Computed values

DFT-PBEsol gives AgPt3 in Cmmm, orthorhombic an electronic density of states near the Fermi level (within about 0.2 eV) of 0.881 states/eV per atom.
PET-OMat-S (machine-learned potential) gives MgZnF4 in P-421m (+1% biaxial strain in the (001) plane) a mean atomic volume of 12 Å3/atom.
SevenNet-0 (machine-learned potential) gives AlInN2 in P3m1, trigonal a lowest Γ-point phonon frequency excluding acoustic modes (imaginary reported as negative) of 151.3 cm-1.
PET-OMat-S (machine-learned potential) predicts that Pd5Pt3Si8 in Cm, monoclinic has an enthalpy of formation of -0.6 eV/atom.
LAK gives Sn2GeSi in C2/m an enthalpy of formation of 0.1 eV/atom.
DFT-PBE predicts that Hf2PbBaO6 in P4/mmm, tetragonal (remark: doubtful) has a hole eff. mass (directional harmonic avg.) of 1.592 mₑ.
DFT-PBEsol gives SnCuPd2 in P-6m2, hexagonal an electronic density of states near the Fermi level (within about 0.2 eV) of 0.412 states/eV per atom and a ⟨vF⟩ of 6.178 10⁵ m/s.
DFT-PBEsol predicts that SnHfO4 in Cmmm, orthorhombic ((001) biaxial strain, ε = -1.5%) has a static dielectric constant κ of 17.